Computed values

| crystal | symmetry | case | functional | distance between the slab's top and bottom atomic planes, not counting H [Å] | minimum pair distance r_min (H atoms omitted) [Å] |
|---|---|---|---|---|---|
| diamond cubic Si | Fd-3m | (001) surface, 8.2 Å film, hydrogen-capped | PBEsol | 6.731 | 2.338 |
| ordered Si₀.₅Ge₀.₅ | Pmma | (100) surface plane, H-capped slab of thickness 5.9 Å | PBEsol | 3.912 | 2.343 |
| GeSi3 | C2 | (100) surface, 10.1 Å film, hydrogen-capped | PBE | 8.020 | 2.315 |
| 4H-SiC | - | (101̄0) surface plane, H-capped slab of thickness 8.1 Å | PBE | 7.115 | 1.883 |
| ordered Sn₀.₂₅Ge₀.₇₅ | R3m | (112̄0) surface plane, H-capped slab of thickness 12.7 Å | PBE | 10.79 | 2.478 |
| hexagonal-diamond Ge | P6₃/mmc | (112̄0) surface plane, H-capped slab of thickness 8.1 Å | PBE | 5.980 | 2.462 |
| alpha-Sn | Fd3̄m | (111) surface plane, H-capped slab of thickness 15.1 Å | r2SCAN | 12.19 | 2.826 |
| ordered Si₀.₅Ge₀.₂₅Sn₀.₂₅ | R3m | (112̄0) surface plane, H-capped slab of thickness 6.1 Å | PBEsol | 4.290 | 2.359 |
| SnGeSi | C2/m | (100) surface plane, H-capped slab of thickness 12.4 Å | PBEsol | 10.24 | 2.355 |
| C | R3̄ | (101̄1) surface plane, H-capped slab of thickness 13.4 Å | r2SCAN | 12.59 | 1.455 |
| ordered Ge₀.₇₅Si₀.₂₅ | R3m | (112̄0) surface plane, H-capped slab of thickness 8.0 Å | PBE | 6.017 | 2.406 |